Calculated properties

Q: What does r2SCAN+rVV10 give for TcI2Cl2 (No. 13)?
A: The net magnetization is 0.00 μB per atom.

Q: What does r2SCAN give for the rubidium silver tantalum selenide Rb2AgTaSe4 (No. 5)?
A: The net magnetization is 0.00 μB per atom.

Q: What does r2SCAN give for the calcium magnesium nickel boride Ca2MgNi7B2 (No. 160)?
A: The net magnetization is 0.00 μB per atom.

Task: estimate the r2SCAN result for TiCoNi2 (Cmcm).
Answer: net magnetization 0.25 μB per atom

Task: estimate the r2SCAN+U result for the lead titanium rhenium oxide Pb2TiReO6 (No. 74).
Answer: net magnetization 0.19 μB per atom

Q: What does r2SCAN give for the lanthanum iron chloride La2Fe2Cl (No. 194)?
A: The net magnetization is 0.00 μB per atom.

Task: estimate the r2SCAN+U result for the cerium thorium bromide CeThBr7 (No. 160) (remark: the magnetic order is undecided).
Answer: net magnetization 0.04 μB per atom

Q: What does r2SCAN give for RbCr(C2O4)2·2H2O (No. 12)?
A: The net magnetization is 0.00 μB per atom.